Calculations on a polycrystalline CsCl-type RhAl interconnect with a 2 nm non-conducting liner (trench aspect ratio (depth:width) of 2, 295 K, walls fully diffuse, grain size = linewidth) with r2SCAN + a Boltzmann-Landauer line model (remark: not checked against measurements; some of the line model's inputs missed their lab checks; the grain boundaries' resistance may not be converged) yield a resistance per length, 10 nm wide trench of 8630 Ω/μm, a resistance per length, 15 nm wide trench of 1750 Ω/μm, a resistance per length, 20 nm wide trench of 636 Ω/μm and a resistance per length, 50 nm wide trench of 36.4 Ω/μm.
Calculations on a polycrystalline fluorite CoSi2 interconnect line with a 0.5 nm nonconducting liner (trench aspect ratio (depth:width) of 2, 295 K, walls fully diffuse, grain size = linewidth) with PBEsol + a Boltzmann-Landauer line model (remark: not checked against measurements; some of the line model's inputs missed their lab checks; the grain boundaries' resistance may not be converged; a grain boundary is taken without spin, though a magnetic state lies lower; the grain boundaries' resistance may depend on the cell) yield a resistance per length, 8 nm wide trench of 4600 Ω/μm, a resistance per length, 10 nm wide trench of 2330 Ω/μm, a resistance per length, 15 nm wide trench of 711 Ω/μm, a resistance per length, 20 nm wide trench of 319 Ω/μm and a resistance per length, 50 nm wide trench of 30.1 Ω/μm.
Calculations on a polycrystalline hcp Ru interconnect line with a 1 nm nonconducting liner (trench twice as deep as wide, 295 K, diffuse walls, no grain boundaries) with PBEsol + a Boltzmann-Landauer line model (remark: not checked against measurements; some of the line model's inputs missed their lab checks) yield a resistance per length, 12 nm wide trench of 409 Ω/μm.
With LAK + a Boltzmann-Landauer line model, we obtain for a polycrystalline C11b MoSi2 interconnect line with a 1 nm nonconducting liner (trench twice as deep as wide, 295 K, diffuse walls, grain length three times the conductor's width) (remark: not checked against measurements; some of the line model's inputs missed their lab checks; the grain boundaries' resistance may depend on the cell; the grain boundaries' resistance may not be converged) a resistance per length, 12 nm wide trench of 8520 Ω/μm.
Calculations on a polycrystalline bcc W interconnect line with a 1 nm nonconducting liner (trench twice as deep as wide, 295 K, diffuse walls, grain length three times the conductor's width) with PBEsol + spin-orbit coupling + a Boltzmann-Landauer line model (remark: not checked against measurements; some of the line model's inputs missed their lab checks) yield a resistance per length, 12 nm wide trench of 748 Ω/μm.
With PBEsol + spin-orbit coupling + a Boltzmann-Landauer line model, we obtain for a polycrystalline fcc Au interconnect line with a 2 nm nonconducting liner (trench twice as deep as wide, 295 K, diffuse walls, grains as long as the conductor is wide) (remark: not checked against measurements; some of the line model's inputs missed their lab checks; the grain boundaries' resistance may not be converged; the grain boundaries' resistance may depend on the cell) a resistance per length, 10 nm wide trench of 1510 Ω/μm, a resistance per length, 15 nm wide trench of 339 Ω/μm, a resistance per length, 20 nm wide trench of 134 Ω/μm and a resistance per length, 50 nm wide trench of 10.3 Ω/μm.
With PBEsol + spin-orbit coupling + a Boltzmann-Landauer line model, we obtain for a polycrystalline CsCl-type IrAl interconnect with a 0.5 nm non-conducting liner (trench aspect ratio (depth:width) of 2, 295 K, walls fully diffuse, grain size = linewidth) (remark: not checked against measurements; some of the line model's inputs missed their lab checks; the functionals differ widely on the bulk resistivity; the grain boundaries' resistance may not be converged) a resistance per length, 8 nm wide trench of 14100 Ω/μm, a resistance per length, 10 nm wide trench of 6890 Ω/μm, a resistance per length, 15 nm wide trench of 1940 Ω/μm, a resistance per length, 20 nm wide trench of 810 Ω/μm and a resistance per length, 50 nm wide trench of 55.0 Ω/μm.
Calculations on a polycrystalline L12 Al3Sc interconnect line with a 1 nm nonconducting liner (trench twice as deep as wide, 295 K, diffuse walls, grain length a third of the conductor's width) with r2SCAN + a Boltzmann-Landauer line model (remark: not checked against measurements; some of the line model's inputs missed their lab checks; the grain boundaries' resistance may depend on the cell) yield a resistance per length, 12 nm wide trench of 3080 Ω/μm.